When monoclinic Sn2Si3Se6 in C2 is calculated with HSE03, the near-Fermi-level density of states (DOS, window half-width ≈ 0.4 eV) is 0.216 states/eV per atom. When orthorhombic NiSn2Pb2 in Immm is calculated with PBEsol, the near-Fermi-level density of states (DOS, window half-width ≈ 0.4 eV) is 0.522 states/eV per atom and the highest zone-center phonon frequency of the computed cell is 196.7 1/cm. When Au8SeF6 in R-3 (on the lattice of Au8SF6) is calculated with PBEsol, the near-Fermi-level density of states (DOS, window half-width ≈ 0.4 eV) is 0.206 states/eV per atom. When monoclinic Sc2InAl3As6 in Pm is calculated with PBEsol, the near-Fermi-level density of states (DOS, window half-width ≈ 0.4 eV) is 0.308 states/eV per atom. When Sn2Ge9C in P3m1 is calculated with HSE06, the near-Fermi-level density of states (DOS, window half-width ≈ 0.4 eV) is 0.079 states/eV per atom. When orthorhombic TiMoSi4C6 in Pmm2 is calculated with HSE06, the near-Fermi-level density of states (DOS, window half-width ≈ 0.4 eV) is 0.147 states/eV per atom. We ran optPBE-vdW on monoclinic HfNbSe4 in P2/m and found that its near-Fermi-level density of states (DOS, window half-width ≈ 0.4 eV) is 0.482 states/eV per atom. We ran HSE06 on monoclinic Ca2Os2Ge2C in C2/m and found that its near-Fermi-level density of states (DOS, window half-width ≈ 0.4 eV) is 0.268 states/eV per atom. We ran SOGGA on CaZn2AlGa in F222 and found that its near-Fermi-level density of states (DOS, window half-width ≈ 0.4 eV) is 0.341 states/eV per atom and its formation energy referenced to the I4/mmm phases of CaZn2Al2 and CaZn2Ga2 is -3.258 meV atom⁻¹. When monoclinic PtGa2S4 in C2/m is calculated with HSE06 (remark: doubtful: a missing or small moment may come from starting with too little spin, or none), the near-Fermi-level density of states (DOS, window half-width ≈ 0.4 eV) is 0.319 states/eV per atom. When monoclinic Zn4TeSeCl4 in C2/m is calculated with LDA, the near-Fermi-level density of states (DOS, window half-width ≈ 0.4 eV) is 0.094 states/eV per atom. We ran optB88-vdW on Pd3AlGa2O6 in C2/m and found that its near-Fermi-level density of states (DOS, window half-width ≈ 0.4 eV) is 0.182 states/eV per atom and its formation energy referenced to the R-3m phases of PdGaO2 and PdAlO2 is 4.467 meV atom⁻¹. When orthorhombic Ge2Sc in Fmmm is calculated with HISS, the near-Fermi-level density of states (DOS, window half-width ≈ 0.4 eV) is 0.382 states/eV per atom. We ran AM05 on tetragonal Ru3RhSn8 in P422 and found that its near-Fermi-level density of states (DOS, window half-width ≈ 0.4 eV) is 0.571 states/eV per atom. When cubic CoNi3Si8 in Pm-3m (uniaxial strain ε = -2.25% along [110]) is calculated with BEEF-vdW, the near-Fermi-level density of states (DOS, window half-width ≈ 0.4 eV) is 0.196 states/eV per atom, the strain energy Es is 4.233 meV atom⁻¹ and the tension-positive uniaxial stress is -4.387 GPa. When Li2ScMnSe4 in P2/m is calculated with r2SCAN+rVV10, the near-Fermi-level density of states (DOS, window half-width ≈ 0.4 eV) is 0.230 states/eV per atom, the DOS spin polarization near EF is 91.58 % and the largest on-site spin moment is 4.029 μ_B. We ran vdW-DF-cx on orthorhombic TaAlSn in Imma and found that its near-Fermi-level density of states (DOS, window half-width ≈ 0.4 eV) is 0.451 states/eV per atom. We ran LDA on monoclinic Cu10InSn in C2/m and found that its near-Fermi-level density of states (DOS, window half-width ≈ 0.4 eV) is 0.282 states/eV per atom. When orthorhombic LuCo2Ge2 in Fmmm is calculated with optPBE-vdW, the near-Fermi-level density of states (DOS, window half-width ≈ 0.4 eV) is 0.696 states/eV per atom. We ran PBEsol on monoclinic TiNi4Ga in C2/m (remark: doubtful: the average over energy may be far from the value at the Fermi level itself, and can even change the other way) and found that its near-Fermi-level density of states (DOS, window half-width ≈ 0.4 eV) is 0.696 states/eV per atom. We ran PBEsol on Ta3AlC2 in P63/mmc (at 4 GPa) and found that its near-Fermi-level density of states (DOS, window half-width ≈ 0.4 eV) is 0.185 states/eV per atom. We ran r²SCAN on orthorhombic Ti2WAl9 in Fmmm and found that its near-Fermi-level density of states (DOS, window half-width ≈ 0.4 eV) is 0.275 states/eV per atom. When orthorhombic TiZr2Ag in Cmmm is calculated with r²SCAN, the near-Fermi-level density of states (DOS, window half-width ≈ 0.4 eV) is 0.838 states/eV per atom and the highest zone-center phonon frequency of the computed cell is 243.7 1/cm. We ran r2SCAN+rVV10 on AlB2-type TiB2 in P6/mmm and found that its near-Fermi-level density of states (DOS, window half-width ≈ 0.4 eV) is 0.135 states/eV per atom.